Simulation summary

ωB97M-V/SMD//B3LYP-D4 predicts that the Al-N bond-breaking step in wet etching of AlN (modeled by the Al(OH)F(H₂O)-NHAl(OH)₂(H₂O) cluster) by liquid water (+3 explicit H2O, pure H2O, hydrolysis) (remark: this method missed its lab check; the metal has fewer neighbors than in many solids, so may react far more easily than its film; the metal may hold too few waters; ωB97M-V's barriers on metals are below measured ones; forms with a further bridge, which can be much lower, were left out) has an overall free-energy barrier ΔG‡ (25 °C, largest climb from the reactants or any earlier minimum) of 53.4 kJ/mol and a log10 of the pseudo-first-order Eyring rate constant per bond in s⁻¹ at 25 °C in pure water of 3.4. PBE0-D3(BJ)/SMD//B3LYP-D4 gives the aqueous cleavage of the In-O bond of In(OH)F(H2O)-OIn(OH)2(H2O) (a cluster model of In2O3) by HF2⁻ (3 further explicit waters, etchant at 1 mol/L, an alternative to the lowest path found, a path on which the metal first binds the new group) (remark: this method missed its lab check; the metal has fewer neighbors than in many solids, so may react far more easily than its film; the metal may hold too few waters; ωB97M-V's barriers on metals are below measured ones; forms with a further bridge, which can be much lower, were left out) an overall free-energy barrier ΔG‡ (25 °C, largest climb from the reactants or any earlier minimum) of 46.6 kJ/mol. ωB97M-V/SMD//B3LYP-D4 gives the aqueous-phase scission of the Si-O linkage by H₃PO₄ in the Si(CH₃)(OH)₂-OSiH₃ cluster representing a low-κ SiCOH dielectric (6 added explicit waters, c(etchant) = 1 mol/L, along the associative path) (remark: this method missed its lab check) an overall free-energy barrier ΔG‡ (25 °C, largest climb from the reactants or any earlier minimum) of 69.5 kJ/mol, a common logarithm of the transition-state theory (TST) rate per bond per second in 1 molar etchant at 25 °C of 0.6 and a base-10 logarithm of the second-order rate constant per bond in L/(mol·s) from the Eyring equation at 25 °C and infinite dilution of 0.6. r2SCAN-D4/SMD//B3LYP-D4 gives aqueous-phase rupture of the Ge–N linkage in GeF₃-NH₂, a molecular model of surface-oxidised germanium nitride, by HF together with H₃O⁺ (3 more waters included explicitly, 1 mol dm⁻³ etchant with its components already associated, proceeds associatively) (remark: this method missed its lab check) an overall free-energy barrier ΔG‡ (25 °C, largest climb from the reactants or any earlier minimum) of 98.4 kJ/mol and a log10 of the pseudo-first-order Eyring rate constant per bond in s⁻¹ at 25 °C and 1 mol/L preassociated etchant of -4.4. PBE0-D3(BJ)/SMD//B3LYP-D4 gives the aqueous cleavage of the Si-O bond of Si(CH3)2(OH)-OSi(OH)3 (a cluster model of a low-k organosilicate) by H2PO4⁻ (3 further explicit waters, etchant at 1 mol/L, associative path) (remark: this method missed its lab check; a lower path may exist) an overall free-energy barrier ΔG‡ (25 °C, largest climb from the reactants or any earlier minimum) of 106.3 kJ/mol and a common logarithm of the transition-state theory (TST) rate per bond per second in 1 molar etchant at 25 °C of -5.8. ωB97M-V/C-PCM//B3LYP-D4 gives the breaking of the silicon–oxygen bond of Si(OSiH₃)₂(OH)-OH, a cluster mimicking SiO₂, by the F⁻ anion with the NH₄⁺ cation in water (3 more waters included explicitly, 1 mol dm⁻³ etchant with its components already associated, proceeds associatively) (remark: this method missed its lab check) an overall free-energy barrier ΔG‡ (25 °C, largest climb from the reactants or any earlier minimum) of 58.1 kJ/mol and a log10 of the pseudo-first-order Eyring rate constant per bond in s⁻¹ at 25 °C and 1 mol/L preassociated etchant of 2.6. r2SCAN-D4/SMD//B3LYP-D4 gives peracetic acid oxidation of the Si–C bond of the low-k organosilicate model cluster Si(OSiH₃)(OH)₂–CH₃ in water (1 M etchant, +3 explicit H2O, multi-step oxidation) (remark: this method missed its lab check; B3LYP-D4 and ωB97M-V disagree, so the saddle may be misplaced) an overall free-energy barrier ΔG‡ (25 °C, largest climb from the reactants or any earlier minimum) of 95.7 kJ/mol and a common logarithm of the transition-state theory (TST) rate per bond per second in 1 molar etchant at 25 °C of -4.0. r2SCAN-D4/SMD//B3LYP-D4 gives the aqueous cleavage of the Si-N bond of SiF2-NH in the ring SiF2NH(SiH2NH)3 (a cluster model of silicon nitride) by water (helped by H3PO4) (3 further explicit waters, etchant at 1 mol/L, associative path) (remark: this method missed its lab check; ωB97M-V's Si-N barriers are far below those from measured etch rates) an overall free-energy barrier ΔG‡ (25 °C, largest climb from the reactants or any earlier minimum) of 76.0 kJ/mol and a common logarithm of the transition-state theory (TST) rate per bond per second in 1 molar etchant at 25 °C of -0.5. PBE0-D3(BJ)/SMD//B3LYP-D4 gives the aqueous cleavage of the Ge-Ge bond of GeH2-Ge on an edge of a ten-atom cage cut from germanium and capped with H, as on a (100) face (a cluster model of germanium) by F⁻ (3 further explicit waters, etchant at 1 mol/L, direct path with no adduct) (remark: this method missed its lab check; ωB97M-V's barriers for Ge and SiGe are far above those from measured etch rates) an overall free-energy barrier ΔG‡ (25 °C, largest climb from the reactants or any earlier minimum) of 159.4 kJ/mol and a common logarithm of the transition-state theory (TST) rate per bond per second in 1 molar etchant at 25 °C of -15.1. LC-ωPBE-D3(BJ)/SMD//B3LYP-D4 predicts that the aqueous cleavage of the Si-O bond of Si(OSiH3)F2-OSiH3 (a cluster model of SiO2) by water (no further explicit waters, etchant at 1 mol/L, direct path with no adduct) (remark: this method missed its lab check) has an overall free-energy barrier ΔG‡ (25 °C, largest climb from the reactants or any earlier minimum) of 124.4 kJ/mol and a log10 of the pseudo-first-order Eyring rate constant per bond in s⁻¹ at 25 °C in pure water of -9.0. PBE0-D3(BJ)/SMD//B3LYP-D4 gives Ti-N cleavage by aqueous HF₂⁻ etchant on surface-oxidized Ti nitride (surface cluster model TiF₃-NH₂) (+3 explicit H₂O, c(etchant) = 1 mol/L, metal first coordinates the entering group, alternative to the most favorable path found) (remark: this method missed its lab check; the metal has fewer neighbors than in many solids, so may react far more easily than its film; the metal may hold too few waters; ωB97M-V's barriers on metals are below measured ones) an overall free-energy barrier ΔG‡ (25 °C, largest climb from the reactants or any earlier minimum) of 55.8 kJ/mol. PBE0-D3(BJ)/SMD//B3LYP-D4 gives the aqueous oxidation of the Ge-Se bond of GeH2(OH)-SeGeH3 (a cluster model of GeSe) by H2O2 (3 further explicit waters, etchant at 1 mol/L, a second alternative to the lowest path found, multistep oxidation) (remark: this method missed its lab check) an overall free-energy barrier ΔG‡ (25 °C, largest climb from the reactants or any earlier minimum) of 125.6 kJ/mol.